Simulation summary

## Mn3O (space group P6322)
GGA-PBEsol results
remark: not the ground state
density of states within about 0.2 eV of the Fermi energy: 1.321 states/eV per atom
DOS spin polarization near E_F: 15.90 %
largest single-site spin moment (m_max): 1.162 μ_B

## C₂₂H₁₄N₂ (space group P2₁/c, no. 14), at p = 4.5 GPa
HSE06+D3(BJ) results
computed E_g^dir: 2.612 eV

## YTi₂S₄I (space group P4/mmm, no. 123), (001) plane strained biaxially by -1%
r²SCAN results
strain along the (001) plane normal: 0.777 %

## Ru5Au (space group P4/mmm)
GGA-PBEsol results
V/N: 14 Å^3/atom

## BaIr2In9 (space group P6/mmm)
vdW-DF-cx results
remark: doubtful: it includes the strain energy of another functional's geometry
formation energy per atom: -0.2 eV per atom

## Li2YScS4 (space group P2/m)
GGA-PBEsol results
minimum optical phonon frequency ω_min at the Γ point (imaginary modes negative): 97.91 cm⁻¹

## Zr3Se5Te (space group R3)
HSE06+D3(BJ) results
computed E_g^dir: 1.529 eV

## Sn₂Nb₂O₇ (space group C2/m, no. 12)
LAK results
directional harmonic mean hole mass ⟨1/m_h*⟩⁻¹: 0.732 mₑ

## SbGaO₃ (space group Pnma, no. 62)
vdW-DF-cx results
remark: doubtful
directional harmonic mean hole mass ⟨1/m_h*⟩⁻¹: 2.462 mₑ

## MnFe₃Si₄ (space group R3, no. 146), (0001) plane strained biaxially by +0.8%
r²SCAN results
computed energy band gap: 0.0 eV

## V₂CrFe (space group Fm3̄m, no. 225), under +1.5% shear between [110] and [001]
r²SCAN results
density of states within about 0.2 eV of the Fermi energy: 0.331 states/eV per atom
average band velocity magnitude at E_F: 3.428 10⁵ m/s
E(ε) − E(0): 0.706 meV per atom
shear stress τ: 1.267 GPa

## NbMoW4CN5 (space group Pm)
r²SCAN-L results
computed energy band gap: 0.0 eV